{"compound": "tetragonal HfZr2CN2", "space_group": "I4/mmm", "system": "(001) slab, d_slab = 13.8 Å", "method": "GGA-PBEsol", "remark": "doubtful", "WF [eV]": 2.35}
{"compound": "monoclinic La6CuSe5", "space_group": "C2/m", "system": "(010) slab, d_slab = 19.1 Å", "method": "r²SCAN", "electronic density of states near the Fermi level (within about 0.2 eV) [states/eV per atom]": 0.607}
{"compound": "orthorhombic Mn3Ru2CoAs3", "space_group": "Amm2", "method": "GGA-PBEsol", "longitudinal sound velocity v_l (polycrystalline) [km/s]": 5.629, "shear sound speed (polycrystalline) [km/s]": 2.857, "Debye temperature (elastic) [K]": 399.6}
{"compound": "orthorhombic CaMn2NAs", "space_group": "Cmcm", "system": "neutral native calcium interstitial, 30-atom supercell", "method": "PBEsol+U", "net spin magnetization integrated over the cell [Bohr magnetons]": 0.002, "largest atomic spin magnetic moment [Bohr magnetons]": 4.117}
{"compound": "orthorhombic Al5PSb4", "space_group": "Imm2", "method": "SCAN", "directionally averaged hole effective mass (harmonic mean) [m₀]": 0.295}
{"compound": "orthorhombic BaNiGe", "space_group": "Pnma", "system": "(100) slab, d_slab = 5.9 Å", "method": "GGA-PBEsol", "electronic density of states near the Fermi level (within about 0.2 eV) [states/eV per atom]": 0.681}
{"compound": "monoclinic Co6AgCu", "space_group": "C2/m", "method": "GGA-PBEsol", "cell length a [Å]": 7.989, "unit-cell parameter b [Å]": 3.545, "c [Å]": 7.148}
{"compound": "cubic Fr2KRuF6", "space_group": "Fm-3m", "system": "neutral native ruthenium interstitial, 30-atom supercell", "method": "HISS", "net spin magnetization integrated over the cell [Bohr magnetons]": 5, "largest atomic spin magnetic moment [Bohr magnetons]": 2.439}
{"compound": "Pt3Ni4", "space_group": "R3m", "system": "Pd substituting for Ni (site 2 of 4), 25% Pd", "method": "GGA-PBEsol", "cell length a [Å]": 2.685, "c [Å]": 44.63, "average of the 12 shortest interatomic distances from the doping site [Å]": 2.692, "change in cell volume per atom [%]": 4.173}
{"compound": "monoclinic Ca2CdI6", "space_group": "C2/m", "system": "two-dimensional (2D) nanosheet, 1 layer thick", "method": "HSE06+D3", "electron affinity (EA) [eV]": 3.40}
{"compound": "tetragonal NiZnAs", "space_group": "P4/nmm", "system": "(001) slab, d_slab = 16.6 Å", "method": "OFR2", "WF [eV]": 4.45}
{"compound": "cubic ScAuAgGa", "space_group": "F-43m", "system": "(110) slab, d_slab = 6.9 Å", "method": "DFT-LDA", "remark": "doubtful: the cells may differ in a second way, such as a distortion that only some of them made, so their differences needn't come from the stated change", "electronic density of states near the Fermi level (within about 0.2 eV) [states/eV per atom]": 0.656}
{"compound": "tetragonal Sr2AgCu3Sb4", "space_group": "P-4m2", "system": "neutral copper monovacancy (4-fold site), 30-atom supercell", "method": "r²SCAN", "mean outward displacement of first-shell atoms from the defect site [Å]": 0.074, "maximum change in position of a host atom [Å]": 0.094}
{"compound": "Hg2ZnSTe2", "space_group": "Cm", "method": "r²SCAN", "E_f [eV per atom]": -0.31}
{"compound": "monoclinic InAlP2", "space_group": "Cm", "system": "neutral phosphorus on the indium site (site 1 of 3), 36-atom cell, μ_i = μ_i(pure element)", "method": "r²SCAN", "energy of formation [eV]": 2.48}
{"compound": "monoclinic Au4Ag3In2", "space_group": "C2/m", "method": "DFT-LDA", "electronic density of states near the Fermi level (within about 0.2 eV) [states/eV per atom]": 0.306}
{"compound": "hexagonal MoRu4Co", "space_group": "P-6m2", "system": "(11-20) slab, d_slab = 4.0 Å", "method": "HSE", "electronic density of states near the Fermi level (within about 0.2 eV) [states/eV per atom]": 0.444, "spin polarization near the Fermi level [%]": 12.51, "largest atomic spin magnetic moment [Bohr magnetons]": 2.258}
{"compound": "orthorhombic MgZnS2", "space_group": "Pnma", "method": "r2SCAN+D3(BJ)", "calculated bandgap energy [eV]": 3.32}
{"compound": "HfTi2V2N5", "space_group": "I4/mmm", "system": "(110) surface, 8.5 Å film", "method": "optPBE-vdW", "remark": "doubtful: it includes the strain energy of another functional's geometry", "surface energy [J/m2]": 1.31}
{"compound": "rhombohedral Co2PtNi2", "space_group": "R-3m", "method": "PET-OMat-S (machine-learned potential)", "volume [Å^3/atom]": 12.1}
{"compound": "V5Mo2", "system": "slab cut parallel to the (100) plane, parent-cubic {332} orientation, thickness of about 9 Å, with replacement of the outermost vanadium by niobium", "method": "HSE", "electronic density of states near the Fermi level (within about 0.2 eV) [states/eV per atom]": 0.603}
{"compound": "GaAlP2", "space_group": "P21/m", "system": "As substituting for P (next to 2 Al, 1 Ga and 1 P), 1 in 16", "method": "r²SCAN", "cell length a [Å]": 6.689, "unit-cell parameter b [Å]": 3.863, "c [Å]": 6.839, "average of the 4 shortest interatomic distances from the doping site [Å]": 2.418, "change in cell volume per atom [%]": 0.757}
{"compound": "tetragonal Mg5CuZn4", "space_group": "P4/mmm", "system": "neutral oxygen interstitial, 40-atom cell, μ_i = μ_i(pure element)", "method": "GGA-PBEsol", "energy of formation [eV]": -3.16}
{"compound": "tetragonal NpOI", "space_group": "P4/nmm", "system": "substitutional tellurium on the iodine site, 1 out of 8", "method": "rVV10", "remark": "doubtful", "electronic density of states near the Fermi level (within about 0.4 eV) [states/eV per atom]": 1.151, "spin polarization near the Fermi level [%]": 99.98}
{"compound": "MgPd3P", "system": "(010) film, about 8 Å thick (on the ordered crystal's own axes), with Zn for the outermost Mg", "method": "r²SCAN", "electronic density of states near the Fermi level (within about 0.2 eV) [states/eV per atom]": 0.483}
{"compound": "rhombohedral La2RuSi", "space_group": "R3m", "system": "(11-20) slab, d_slab = 10.4 Å", "method": "r2SCAN+SOC", "electronic density of states near the Fermi level (within about 0.2 eV) [states/eV per atom]": 0.885}
{"compound": "monoclinic Ti2Pt6Cu3Ag", "space_group": "Cm", "method": "EAM (force field)", "remark": "doubtful: it relaxed to a cell whose proportions differ from the given one's by over 8%", "bulk modulus [GPa]": 208}
{"compound": "TaMo3S7Se", "space_group": "P3m1", "system": "As substituting for Se, 1 in 4", "method": "r2SCAN+D3(BJ)", "energy of substitution [eV]": 1.62}
{"compound": "tetragonal RhAg2Zn5", "space_group": "I4/mmm", "system": "(100) slab, d_slab = 3.9 Å", "method": "HSE", "WF [eV]": 3.92}
{"compound": "tetragonal SrPtNiGa2", "space_group": "P4/nmm", "system": "neutral nickel monovacancy, 30-atom supercell", "method": "HISS", "electronic density of states near the Fermi level (within about 0.4 eV) [states/eV per atom]": 0.368}
{"compound": "trigonal Zr3IrCoNiAl3", "space_group": "P3", "method": "MS-B86bl", "electronic density of states near the Fermi level (within about 0.4 eV) [states/eV per atom]": 0.534}
{"compound": "tetragonal ScHfCu", "space_group": "I4mm", "system": "neutral hafnium on the scandium site, 27-atom cell, μ_i = μ_i(pure element)", "method": "PET-OMat-S (machine-learned potential)", "energy of formation [eV]": -0.18}